First-principles data

Ni3CuAl2 (P4/mmm), (110) surface, 4.1 Å film
functional: HISS
calculated band gap: 0.00 eV

strontium scandium oxide (Sr2Sc2O5) (#12), (010) facet, t_film = 8.2 Å
functional: HISS
calculated band gap: 4.74 eV

K2NbBr2I4 (C2/m)
functional: PBEsol+DMFT
calculated band gap: 0.00 eV

Cd4S2TeSe (#82)
functional: DD-r2SCANH
calculated band gap: 1.84 eV